With HSE06, we obtain for the (11-20) surface of MgCdZn2Te4 (space group P3m1) (8.8 Å film) an EA of 3.19 eV.
With r2SCAN, we obtain for a tetragonal K2HgGeSe4(100) slab (space group I-42m) (15.9 Å film) an EA of 3.80 eV.
With r2SCAN, we obtain for an orthorhombic Al3PAsSb(110) slab (space group C222_1) (11.0 Å film) an EA of 4.08 eV.
With HSE06, we obtain for a monoclinic RbCrCl3(100) slab (space group C2/c) (12.0 Å film) (remark: not the ground state) an EA of 1.96 eV.
Calculations on a monoclinic CaLa2HfO6(010) slab (space group P2_1/c) (9.0 Å film) with HSE06 yield an EA of 1.74 eV.
Calculations on a trigonal BaZn2Sb2(10-11) slab (space group P-3m1) (10.5 Å film) with r2SCAN yield an EA of 3.22 eV.
Calculations on a beta-NaFeO2-type lithium thioindate(100) slab (13.8 Å film) with r2SCAN yield an EA of 4.01 eV.
Calculations on an orthorhombic Ag2GeS2Se(110) slab (space group Cmc2_1) (6.0 Å film) with r2SCAN yield an EA of 4.02 eV.
With r²SCAN+rVV10, we obtain for a tetragonal magnesium acetylide(100) slab (space group P4_2/mnm) (7.8 Å film) an EA of 3.86 eV.
With GAM, we obtain for a double perovskite calcium magnesium tungstate(010) slab (11.1 Å film) an EA of 3.11 eV.
With PBEsol+D3(BJ), we obtain for a triclinic BaSiTe3(100) slab (space group P-1) (22.6 Å film) an EA of 3.55 eV.
With vdW-DF3-opt2, we obtain for the (110) surface of YSc2In2N5 (space group I4/mmm) (9.3 Å film) an EA of 3.87 eV.